Computed values

We ran HSE06 with spin–orbit coupling on the ZnCdSe (Zn content 56.25%)/MgSSe (Se content 62.5%) heterojunction on Zn₀.₆₂₅Cd₀.₃₇₅Se(001) and found that its barrier height for electrons going from Zn₀.₅₆₂₅Cd₀.₄₃₇₅Se to MgS₀.₃₇₅Se₀.₆₂₅ is 0.931 eV, its barrier height for holes going from Zn₀.₅₆₂₅Cd₀.₄₃₇₅Se to MgS₀.₃₇₅Se₀.₆₂₅ is 1.01 eV, its theoretical bandgap of Zn₀.₅₆₂₅Cd₀.₄₃₇₅Se is 1.80 eV and its theoretical bandgap of MgS₀.₃₇₅Se₀.₆₂₅ is 3.74 eV.

When cubic GaP(100)/t-ZrO₂(100) is calculated with r²SCAN+rVV10, the ideal work of separation (W_sep) is 1.44 J/m², the shortest nearest-neighbour distance across the interface is 1.89 Å and the interface dipole potential step ΔV is 1.49 eV.

When hexagonal MgTe(11-20) grown on hexagonal ZnO(11-20) is calculated with r²SCAN+rVV10 with HSE06 band edges, the barrier height for holes going from MgTe to ZnO is 1.58 eV and the barrier height for electrons going from ZnO to MgTe is 2.17 eV.

When rock-salt hafnium carbide (Fm-3m) is calculated with r2SCAN, the ρ_calc is 12.66 g/cm^3, the energy relative to competing phases is -79 meV per atom, the cohesive energy per atom is 8.07 eV/atom and the Fermi-level density of states is 0.12 per eV per atom. In the lab, it shows a density of 12.76 g/cm³ (cubic, theoretical (fully dense)) and a cohesive energy of 8.505 eV per atom (NaCl type).